At the r²SCAN level, an O atom (bonded to 2 In and 1 Zn; to 2 In and 2 Zn without the defect; 3.13 Å from the defect) at an O vacancy holding one H (charge +1; as H on metal; the missing O was bonded to 3 In; nearest metals In at 1.7 Å, In at 2.0 Å, In at 3.3 Å, Zn at 3.5 Å and In at 3.6 Å) in a-InZnO (In:Zn = 2:1) (remark: such values missed their lab check; a learned potential made the glass; includes a lasting rearrangement of the glass) shows a ¹⁷O quadrupole coupling constant (C_Q) of 3.84 MHz and an asymmetry η$_Q$ of the quadrupole coupling tensor of 0.21.
At the HSE06 on r2SCAN geometries level, an O atom (bonded to 1 In and 2 Zn; 2.96 Å from the defect) at an O vacancy holding one H (charge +1; as H on metal; the missing O was bonded to 2 In and 2 Zn; nearest metals Zn at 1.9 Å, In at 2.3 Å, Zn at 2.6 Å, In at 2.7 Å and Zn at 3.1 Å) in a-InZnO (In:Zn = 1:2) (remark: such values missed their lab check; a learned potential made the glass) shows a ¹⁷O quadrupole coupling constant (C_Q) of 3.60 MHz.
According to r²SCAN, an O atom (bonded to 3 Ga; 3.20 Å from the defect) at an O vacancy (charge +2; the missing O was bonded to 1 In and 2 Ga; nearest metals Ga at 2.2 Å, In at 2.3 Å, Ga at 2.7 Å, Ga at 2.9 Å and Ga at 3.3 Å) in a-InGaO (In:Ga = 1:5) (remark: such values missed their lab check; a learned potential made the glass) has a ¹⁷O quadrupole coupling constant (C_Q) of 5.53 MHz and an asymmetry η$_Q$ of the quadrupole coupling tensor of 0.34.
At the r²SCAN level, an O atom (bonded to 1 In and 2 Zn; 3.09 Å from the defect) at interstitial H (charge -1; as a hydroxyl; nearest metals Zn at 2.5 Å, In at 2.7 Å, In at 2.8 Å, In at 3.0 Å and Zn at 3.1 Å) in amorphous oxide with a metal composition of In:Ga:Zn = 2:1:2 (remark: such values missed their lab check; a learned potential made the glass; metals trap two of the electrons, and in HSE06 such forms are almost never as stable as charge +1; includes a lasting rearrangement of the glass) shows a ¹⁷O quadrupole coupling constant (C_Q) of 5.46 MHz and an asymmetry η$_Q$ of the quadrupole coupling tensor of 0.30.
According to HSE06 on r2SCAN geometries, an O atom (bonded to 1 In and 2 Ga; 3.90 Å from the defect) at interstitial H (charge -1; as H on metal; nearest metals Ga at 1.6 Å, In at 2.5 Å, Ga at 2.7 Å, Ga at 2.8 Å and In at 3.5 Å) in amorphous In-Ga oxide (In:Ga = 1:2) (remark: such values missed their lab check; a learned potential made the glass; usually not the lowest form at this charge; includes a lasting rearrangement of the glass) has a ¹⁷O quadrupole coupling constant (C_Q) of 3.83 MHz.
According to r²SCAN, an O atom (bonded to 3 Ga; 3.43 Å from the defect) (the higher in coupling of 2 such) at interstitial H (charge -1; as H on metal; nearest metals Ga at 1.7 Å, Ga at 1.8 Å, Ga at 2.6 Å, Ga at 2.9 Å and Ga at 3.2 Å) in Ga$_2$O$_3$ with an amorphous structure (remark: such values missed their lab check; a learned potential made the glass; usually not the lowest form at this charge) has a ¹⁷O quadrupole coupling constant (C_Q) of 4.96 MHz and an asymmetry η$_Q$ of the quadrupole coupling tensor of 0.51.
According to LAK on r2SCAN geometries, an O atom (bonded to 2 Ga and 2 Zn at 1.87 to 2.13 Å) in amorphous oxide with a metal composition of In:Ga:Zn = 1:3:6 (quenched sample no. 6, free of defects) (remark: such values missed their lab check; a learned potential made the glass) has a ¹⁷O quadrupole coupling constant (C_Q) of 4.40 MHz.
According to LAK on r2SCAN geometries, an O atom (bonded to 1 Ga and 2 Zn at 1.86 to 1.95 Å) in a-GaZnO (Ga:Zn = 1:5) (quenched sample no. 6, free of defects) (remark: such values missed their lab check; a learned potential made the glass) has a ¹⁷O quadrupole coupling constant (C_Q) of 4.25 MHz.
At the LAK on r2SCAN geometries level, an O atom (bonded to 2 In and 2 Zn at 1.91 to 2.42 Å) in a-InZnO (In:Zn = 1:1) (quenched sample no. 7, free of defects) (remark: such values missed their lab check; a learned potential made the glass) shows a ¹⁷O quadrupole coupling constant (C_Q) of 2.47 MHz.
At the r2SCAN with semicore states level, an O atom (bonded to 1 Ga and 2 Zn at 1.82 to 2.03 Å) in a-GaZnO (Ga:Zn = 2:1) (quenched sample no. 6, free of defects) (remark: such values missed their lab check; a learned potential made the glass) shows a ¹⁷O quadrupole coupling constant (C_Q) of 5.33 MHz.
According to LAK on r2SCAN geometries, an O atom (bonded to 2 Ga and 1 Zn; 3.44 Å from the defect) at an O vacancy (charge +2; the missing O was bonded to 2 Ga and 1 Zn; nearest metals Ga at 2.0 Å, Ga at 2.1 Å, Zn at 2.5 Å, Ga at 3.6 Å and Zn at 3.7 Å) in amorphous Ga-Zn oxide (Ga:Zn = 5:1) (remark: such values missed their lab check; a learned potential made the glass) has a ¹⁷O quadrupole coupling constant (C_Q) of 5.19 MHz.
According to r²SCAN, an O atom (bonded to 1 In and 3 Zn; 2.24 Å from the defect) at an O vacancy holding one H (charge -1; as H on metal; the missing O was bonded to 3 In and 1 Zn; nearest metals In at 2.0 Å, Zn at 2.4 Å, In at 2.4 Å, In at 2.5 Å and Zn at 2.9 Å) in amorphous oxide with a metal composition of In:Ga:Zn = 2:1:3 (remark: such values missed their lab check; a learned potential made the glass; metals trap two of the electrons, and in HSE06 such forms are almost never as stable as charge +1; includes a lasting rearrangement of the glass) has a ¹⁷O quadrupole coupling constant (C_Q) of 2.84 MHz and an asymmetry η$_Q$ of the quadrupole coupling tensor of 0.40.
At the r²SCAN level, an O atom (bonded to 1 In and 2 Ga; 2.72 Å from the defect) at an O vacancy holding one H (charge -1; as H on metal; the missing O was bonded to 1 In, 1 Ga and 1 Zn; nearest metals Zn at 2.2 Å, Ga at 2.2 Å, In at 2.5 Å, Ga at 2.8 Å and Zn at 3.1 Å) in amorphous In-Ga-Zn oxide (In:Ga:Zn = 1:4:1) (remark: such values missed their lab check; a learned potential made the glass; it may ionize in a larger cell; metals trap two of the electrons, and in HSE06 such forms are almost never as stable as charge +1) shows a ¹⁷O quadrupole coupling constant (C_Q) of 4.79 MHz and an asymmetry η$_Q$ of the quadrupole coupling tensor of 0.56.
At the HSE06 on r2SCAN geometries level, an O atom (bonded to 4 In; 3.48 Å from the defect) at interstitial H (charge -1; as a hydroxyl; nearest metals In at 2.6 Å, In at 2.6 Å, In at 2.7 Å, In at 2.8 Å and In at 3.1 Å) in amorphous oxide with a metal composition of In:Ga:Zn = 10:1:1 (remark: such values missed their lab check; a learned potential made the glass; it may ionize in a larger cell; metals trap two of the electrons, and in HSE06 such forms are almost never as stable as charge +1) shows a ¹⁷O quadrupole coupling constant (C_Q) of 1.77 MHz.
At the r²SCAN level, an O atom (bonded to 1 In and 2 Ga; to 1 In, 2 Ga and 1 Zn without the defect; 2.46 Å from the defect) at interstitial H (charge -1; as H on metal; nearest metals In at 1.9 Å, Ga at 1.9 Å, Zn at 2.0 Å, Ga at 3.1 Å and Ga at 3.3 Å) in amorphous In-Ga-Zn oxide (In:Ga:Zn = 1:3:2) (remark: such values missed their lab check; a learned potential made the glass; usually not the lowest form at this charge) shows a ¹⁷O quadrupole coupling constant (C_Q) of 5.07 MHz and an asymmetry η$_Q$ of the quadrupole coupling tensor of 0.61.
According to r²SCAN, an O atom (bonded to 2 In and 1 Ga; 3.21 Å from the defect) at an O vacancy with one H 4.2 Å away (charge -1; as H on metal; the missing O was bonded to 2 In and 1 Zn; the metals nearest to the vacant site are In at 1.6 Å, In at 1.8 Å, Zn at 2.2 Å, Zn at 2.6 Å and In at 3.4 Å) in low-density non-crystalline InGaZnO$_4$ (mass density 5.24 g/cm³) (remark: such values missed their lab check; a learned potential made the glass; metals trap two of the electrons, and in HSE06 such forms are almost never as stable as charge +1) has a ¹⁷O quadrupole coupling constant (C_Q) of 3.81 MHz and an asymmetry η$_Q$ of the quadrupole coupling tensor of 0.19.
According to r²SCAN, an O atom (bonded to 1 In and 3 Zn; 2.99 Å from the defect) at interstitial H (charge +1; as a hydroxyl; nearest metals Zn at 2.3 Å, Zn at 2.3 Å, Zn at 2.6 Å, Zn at 2.6 Å and Zn at 2.7 Å) in a-InZnO (In:Zn = 1:5) (remark: such values missed their lab check; a learned potential made the glass) has a ¹⁷O quadrupole coupling constant (C_Q) of -1.57 MHz and an asymmetry η$_Q$ of the quadrupole coupling tensor of 0.20.
At the HSE06 on r2SCAN geometries level, an O atom (bonded to 4 In; 2.25 Å from the defect) at an O vacancy (charge 0; the missing O was bonded to 3 In; nearest metals In at 1.6 Å, In at 1.7 Å, In at 2.0 Å and In at 3.8 Å) in a-InZnO (In:Zn = 5:1) (remark: such values missed their lab check; a learned potential made the glass) shows a ¹⁷O quadrupole coupling constant (C_Q) of -2.12 MHz.
According to HSE06 on r2SCAN geometries, an O atom (bonded to 4 Zn; to 1 Ga and 3 Zn without the defect; 2.68 Å from the defect) at an O vacancy (charge +2; the missing O was bonded to 1 Ga and 2 Zn; nearest metals Zn at 1.7 Å, Ga at 2.6 Å, Zn at 3.1 Å, Zn at 3.2 Å and Ga at 3.3 Å) in a-GaZnO (Ga:Zn = 1:2) (remark: such values missed their lab check; a learned potential made the glass) has a ¹⁷O quadrupole coupling constant (C_Q) of 4.88 MHz.
At the HSE06 on r2SCAN geometries level, an O atom (neighbours Ga at 1.83 Å (which has 4 O), Ga at 1.93 Å (4 O), Ga at 1.97 Å (4 O); 2.11 Å from the defect) at an O vacancy (charge +2; the missing O was bonded to 2 Ga and 1 Zn; nearest metals Ga at 1.8 Å, Zn at 2.5 Å, Ga at 2.6 Å, Ga at 2.7 Å and Ga at 3.4 Å) in a-GaZnO (Ga:Zn = 1:1) (remark: such values missed their lab check; a learned potential made the glass; includes a lasting rearrangement of the glass) shows a ¹⁷O quadrupole coupling constant (C_Q) of 5.87 MHz and an asymmetry η$_Q$ of the quadrupole coupling tensor of 0.21.
At the r²SCAN level, an O atom (bonded to 3 In and 1 Ga; 3.95 Å from the defect) at an O vacancy with one H 2.9 Å away (charge -1; as H on metal; the missing O was bonded to 2 In, 1 Ga and 1 Zn; the metals nearest to the vacant site are Ga at 1.4 Å, In at 2.0 Å, In at 2.2 Å, Zn at 2.4 Å and Ga at 3.2 Å) in amorphous oxide with a metal composition of In:Ga:Zn = 3:1:1 (remark: such values missed their lab check; a learned potential made the glass; the structure isn't a minimum in HSE06; it may ionize in a larger cell; metals trap two of the electrons, and in HSE06 such forms are almost never as stable as charge +1) shows a ¹⁷O quadrupole coupling constant (C_Q) of -1.67 MHz and an asymmetry η$_Q$ of the quadrupole coupling tensor of 0.84.
According to r²SCAN, an O atom (bonded to 2 In and 1 Ga; 3.59 Å from the defect) at an O vacancy holding one H (charge -1; as H on metal; the missing O was bonded to 2 In and 2 Ga; nearest metals Ga at 1.6 Å, In at 2.1 Å, Ga at 2.2 Å, In at 2.8 Å and Zn at 3.4 Å) in amorphous oxide with a metal composition of In:Ga:Zn = 3:2:1 (remark: such values missed their lab check; a learned potential made the glass; it may ionize in a larger cell; metals trap two of the electrons, and in HSE06 such forms are almost never as stable as charge +1) has a ¹⁷O quadrupole coupling constant (C_Q) of 4.87 MHz and an asymmetry η$_Q$ of the quadrupole coupling tensor of 0.63.
According to r²SCAN, an O atom (bonded to 2 In and 2 Ga; 3.22 Å from the defect) at an O vacancy (charge 0; the missing O was bonded to 2 In and 2 Ga; nearest metals Ga at 1.6 Å, In at 2.1 Å, Ga at 2.2 Å, In at 2.4 Å and Ga at 3.4 Å) in a-InGaO (In:Ga = 2:1) (remark: such values missed their lab check; a learned potential made the glass; the structure isn't a minimum in HSE06; the sign means little, as η is near 1) has a ¹⁷O quadrupole coupling constant (C_Q) of 2.22 MHz and an asymmetry η$_Q$ of the quadrupole coupling tensor of 0.93.
According to r2SCAN with semicore states, an O atom (bonded to 3 In and 1 Ga at 1.89 to 2.59 Å) in amorphous In-Ga oxide (In:Ga = 1:1) (defect-free, quenched sample 5) (remark: such values missed their lab check; a learned potential made the glass) has a ¹⁷O quadrupole coupling constant (C_Q) of -3.35 MHz.